DFT results

[DFT-PBE] BiSbSeTe2 in Cm: calculated energy band gap = 0.4 eV
[SevenNet-l3i5 (machine-learned potential)] Nb2TaMoS4Se4, sheet: heat of formation = -0.9 eV atom⁻¹